Formula	Space group	Case	Method	Density of states within about 0.4 eV of the Fermi level [states/eV per atom]
TaSi5C6	P3m1	B substituting for C (site 3 of 6), 1 in 24	GFN1-xTB (tight binding)	0.271